Si-terminated C49-TiSi2(021) slab (cell edges a < c < b) with adsorbed CH3NC
functional: rev-vdW-DF2
remark: this method missed its lab check
formation energy (against CH4(g), NH3(g) and H2(g)): 2.36 eV

NH2NH(ads) on Ru(0001) precovered with cyclopentadienyl (Cp) groups at 1.3 per nm², slab area 1.59 × 10⁻¹⁴ cm² per cell
functional: optB88-vdW//rev-vdW-DF2
remark: the same calculation in rev-vdW-DF2 missed its lab check on clean surfaces
formation energy (against NH3(g) and H2(g)): 0.30 eV

interstitial O in amorphous InGaZnO4 of low density (5.24 g/cm³), at a site where it rests at charge 0 as a peroxide ion, with O bonded to Ga at 1.86 Å, In at 2.18 Å, and O bonded to Zn at 2.02 Å, In at 2.18 Å, Fermi level at the conduction band minimum, against ½O2
functional: HSE06 (relaxed in HSE06)
remark: a learned potential made the glass; not checked against measurements, and a related check on crystals missed; one site in one model
formation energy (charge 0): 0.82 eV
formation energy (charge -1): 0.27 eV
formation energy (charge -2): -1.06 eV

CH3CC(O)CCHCHC adsorbed on Ir(111)
functional: r2SCAN+rVV10//rev-vdW-DF2
remark: the same calculation in rev-vdW-DF2 missed its lab check
formation energy (against CH4(g), H2O(g) and H2(g)): 7.75 eV